Computed values

Within PBEsol, the (100) surface of TaSn2 (Fddd) (7.0 Å film) is found to have a surface energy γ of 1.56 J/m². A (100)-oriented surface of In5PAs4 (Imm2) (6.4 Å film) was studied in SevenNet-0 (machine-learned potential), where its surface energy γ equals 0.43 J/m². The (001) surface of Ta4NbC4 (I4/m) (4.4 Å film) was studied in PBEsol, where its surface energy γ equals 2.28 J/m². Within HSE06, a (100)-oriented surface of yttrium rhodium aluminum germanide Y2RhAl4Ge2 (I4/mmm) (6.2 Å film) (remark: doubtful: it includes the strain energy of another functional's geometry) is found to have a surface energy γ of 1.41 J/m². Within vdW-DF2, a (010)-oriented surface of CaNiAl intermetallic (Pbcm) (15.0 Å film) (remark: doubtful: it includes the strain energy of another functional's geometry) is found to have a surface energy γ of 1.03 J/m². A (100)-oriented surface of calcium cobalt antimonide CaCo2Sb2 (I4/mmm) (8.5 Å film) was studied in PBEsol, where its surface energy γ equals 1.02 J/m². A (11-20)-oriented surface of SnGeSeTe (R3m) (6.3 Å film) was studied in r²SCAN, where its surface energy γ equals 0.35 J/m². A (110)-oriented surface of Mn3Co intermetallic (Fm-3m) (7.9 Å film) was studied in PET-OMat-S (machine-learned potential), where its surface energy γ equals 2.28 J/m². The (100) surface of RbLiWO4 (I-4) (14.4 Å film) was studied in PBEsol, where its surface energy γ equals 0.28 J/m². Within HSE06, a (010)-oriented surface of Fe5Ni intermetallic (C2/m) (14.6 Å film) (remark: not the ground state; doubtful: it includes the strain energy of another functional's geometry) is found to have a surface energy γ of 0.47 J/m². A (10-11)-oriented surface of Nb6Cu7 intermetallic (R-3m) (8.4 Å film) was studied in HISS (remark: doubtful: it includes the strain energy of another functional's geometry), where its surface energy γ equals 2.23 J/m². Within PBEsol+D3(BJ), a (010)-oriented surface of beryllium cadmium selenide BeCdSe2 (Pmc2_1) (13.9 Å film) (remark: doubtful: it includes the strain energy of another functional's geometry) is found to have a surface energy γ of 0.65 J/m². As measured, Nb (Im-3m) has a mean surface energy of 2.1 J/m² (high temperature, near melting point). Within r²SCAN, the (111) surface of Nb (Fd-3m) (11.0 Å film) is found to have a surface energy γ of 2.50 J/m². A (110)-oriented surface of Ta2Ru3Al intermetallic (P4/mmm) (8.8 Å film) was studied in r²SCAN+rVV10, where its surface energy γ equals 2.60 J/m². A (110)-oriented surface of MgScZr2 intermetallic (Pmm2) (7.7 Å film) was studied in r²SCAN, where its surface energy γ equals 1.42 J/m². Within LDA, a (11-20)-oriented surface of scandium chromium arsenide ScCrAs2 (R-3m) (7.5 Å film) (remark: doubtful: it includes the strain energy of another functional's geometry) is found to have a surface energy γ of 1.62 J/m². The (010) surface of CdZnO2 (Pna21) (3.4 Å film) was studied in MACE-MPA-0+D3(BJ) (machine-learned potential), where its surface energy γ equals 0.90 J/m². A (11-20)-oriented surface of Ti2In intermetallic (P6_3/mmc) (4.7 Å film) was studied in SevenNet-0 (machine-learned potential), where its surface energy γ equals 1.24 J/m². Within PBEsol, the (11-20) surface of Mg2PdAl (P63/mmc) (10.9 Å film) is found to have a surface energy γ of 1.25 J/m². Within HSE06, the (11-20) surface of InAuCuBi (P3m1) (4.3 Å film) (remark: doubtful: it includes the strain energy of another functional's geometry) is found to have a surface energy γ of 0.66 J/m². Within PBEsol, a (11-20)-oriented surface of zirconium titanium arsenide Zr3TiAs4 (P3m1) (9.3 Å film) is found to have a surface energy γ of 1.64 J/m². The (010) surface of PdNiGeSi (Pmc21) (5.9 Å film) was studied in PET-OMat-S (machine-learned potential), where its surface energy γ equals 1.37 J/m². Within PBEsol+SOC, a (110)-oriented surface of PtNi4 intermetallic (I4/m) (4.0 Å film) (remark: doubtful: it includes the strain energy of another functional's geometry) is found to have a surface energy γ of 2.64 J/m². A (110)-oriented surface of strontium metavanadate (C2/m) (6.7 Å film) was studied in SCAN+rVV10 (remark: doubtful: it includes the strain energy of another functional's geometry), where its surface energy γ equals 0.48 J/m². A (100)-oriented surface of Nb2MoGa2 intermetallic (P4/mbm) (6.7 Å film) was studied in r²SCAN+SOC (remark: doubtful: it includes the strain energy of another functional's geometry), where its surface energy γ equals 2.60 J/m². Within HISS, a (100)-oriented surface of lanthanum nickel silver silicide LaNiAgSi2 (P4/nmm) (4.2 Å film) (remark: doubtful: it includes the strain energy of another functional's geometry) is found to have a surface energy γ of 1.41 J/m². A (10-10)-oriented surface of vanadium zinc nitride V2ZnN (P6_3/mmc) (7.4 Å film) was studied in PET-MAD-S 1.6 (machine-learned potential), where its surface energy γ equals 2.61 J/m². A (100)-oriented surface of IrIn intermetallic (C2/m) (12.0 Å film) was studied in r²SCAN, where its surface energy γ equals 1.57 J/m². A (100)-oriented surface of AuCu2Zn intermetallic (I4/mmm) (5.6 Å film) was studied in PBEsol, where its surface energy γ equals 1.46 J/m². A (100)-oriented surface of tungsten aluminum oxide WAlO4 (Cmmm) (15.9 Å film) was studied in optB86b-vdW (remark: doubtful: it includes the strain energy of another functional's geometry), where its surface energy γ equals 2.62 J/m². The (11-20) surface of Mg2Cd3S3Te2 (R3m) (4.3 Å film) was studied in PBEsol, where its surface energy γ equals 0.29 J/m². A (110)-oriented surface of TiNbMoAl intermetallic (P4mm) (6.9 Å film) was studied in PBEsol, where its surface energy γ equals 2.38 J/m².